First-principles data

r²SCAN+rVV10 shifted to the HSE06 gap predicts that Tl$_{3}$TcF$_{7}$ (Cm) has an E$_{onset}$ (direct absorption, α = 1/μm) of 3.93 eV, a computed absorption edge offset above E$_{g}$ of 0.08 eV, an E$_{onset}$ (direct absorption, α = 10/μm) of 4.88 eV, an absorption coefficient at 589 nm from direct transitions of 0.00 per μm and a maximum theoretical PV efficiency for a 0.5-micrometer-thick absorber (direct absorption only) of 0.1 %. r²SCAN+U shifted to the HSE06 gap gives rhombohedral CoZrF$_{6}$ an E$_{onset}$ (direct absorption, α = 1/μm) of 6.00 eV, a computed absorption edge offset above E$_{g}$ of 0.89 eV, an E$_{onset}$ (direct absorption, α = 10/μm) of 6.22 eV, an absorption coefficient at 589 nm from direct transitions of 0.00 per μm and a maximum theoretical PV efficiency for a 0.5-micrometer-thick absorber (direct absorption only) of 0.0 %. r²SCAN shifted to the HSE06 gap gives Hf3SnO8 (P2) an E$_{onset}$ (direct absorption, α = 1/μm) of 5.79 eV, a computed absorption edge offset above E$_{g}$ of 0.28 eV, an E$_{onset}$ (direct absorption, α = 10/μm) of 6.13 eV, an absorption coefficient at 589 nm from direct transitions of 0.00 per μm and a maximum theoretical PV efficiency for a 0.5-micrometer-thick absorber (direct absorption only) of 0.0 %. r²SCAN+U shifted to the HSE06 gap predicts that Ba$_{6}$Ni$_{7}$F$_{26}$ (Immm) has an E$_{onset}$ (direct absorption, α = 1/μm) of 6.08 eV, a computed absorption edge offset above E$_{g}$ of 0.17 eV, an E$_{onset}$ (direct absorption, α = 10/μm) of 7.05 eV, an absorption coefficient at 589 nm from direct transitions of 0.00 per μm and a maximum theoretical PV efficiency for a 0.5-micrometer-thick absorber (direct absorption only) of 0.0 %.